| Crystal | Space group | Case | Theory | Remark | Result |
|---|---|---|---|---|---|
| densified a-SiO2 | - | reaction Si-O + H2O → Si-OH + H-O of one molecule with one Si-O bond, at the bond site of the lowest-energy saddle point identified | rev-vdW-DF2 on r²SCAN+rVV10 geometries | barely checked against measurements; the glass is a bond-switching model; probably about 0.2 eV too low, to judge by coupled cluster on molecules | activation barrier (from the molecule's lowest state beside the bond) 0.49 eV |
| IGZO | P2/m | Li_Zn-N_O associate, Ga and Zn ordered in rows, charge -1, spin 1/2, on the O site with 2 Ga and 2 Zn at a mean 2.03 Å, about Cs symmetry, nucleus: Zn with 1 N at 1.96 Å and 3 O at 1.98 to 2.05 Å, 1.96 Å from the atom with the most spin | DD-PBE0 on HSE06 geometries | - | quadrupole coupling eQVzz/h of ⁶⁷Zn -16.5 MHz; net spin on the atom (in its Voronoi cell) 0.003 electrons |